First-principles data

With DFT (r2SCAN), we obtain for Ge6SiC (P3m1, trigonal) a lowest zone-centre optic mode frequency (negative when imaginary) of 56.44 1/cm.
With MACE-MPA-0 (machine-learned potential), we obtain for BaAsO3 (R3m, rhombohedral) a lowest zone-centre optic mode frequency (negative when imaginary) of -117.1 1/cm.
Calculations on GaAl4As5 (I-4) with MACE-MPA-0 (machine-learned potential) yield a lowest zone-centre optic mode frequency (negative when imaginary) of 103.2 1/cm.
With hybrid DFT (HSE06), we obtain for Ti2SiC (P4/mmm, tetragonal) (+1% [100] uniaxial strain, lateral dimensions fixed) a lowest zone-centre optic mode frequency (negative when imaginary) of -95.58 1/cm.
Calculations on TaNb2AsP2 (Imm2, orthorhombic) with PET-OMAD-S (machine-learned potential) yield a lowest zone-centre optic mode frequency (negative when imaginary) of 51.47 1/cm.
Calculations on Hf4CoPd (P4/mmm, tetragonal) with MACE-MPA-0 (machine-learned potential) yield a lowest zone-centre optic mode frequency (negative when imaginary) of 51.58 1/cm.
Calculations on CaNiAlSi2 (I-4m2, tetragonal) (fixed CaPdAlSi2 cell) with DFT (PBEsol) yield a lowest zone-centre optic mode frequency (negative when imaginary) of 92.37 1/cm.
Calculations on Zr2V3Ir (R-3m, rhombohedral) with DFT (PBEsol) yield a lowest zone-centre optic mode frequency (negative when imaginary) of 147.7 1/cm, a phonon contribution to the basal-plane electrical resistivity at 300 K of 24.87 uOhm cm, a c-axis electron-phonon resistivity at 300 K of 22.49 uOhm cm, an electron-phonon mass enhancement parameter λ of 0.231 and an electronic mean free path at T = 300 K of 8.680 nm.